Calculated properties

rupture of the silicon–oxygen bond of the low-k organosilicate model compound Si(OSiH₃)₂(CH₃)-OSiH₃ by H₃PO₄ in an aqueous medium, extra explicit waters: 3, etchant: 1 M, mechanism: associative | PBE0-D3(BJ)/SMD//B3LYP-D4 (remark: this method missed its lab check) | Gibbs energy of the addition intermediate at 25 °C measured from the isolated reactants: 77.1 kJ mol⁻¹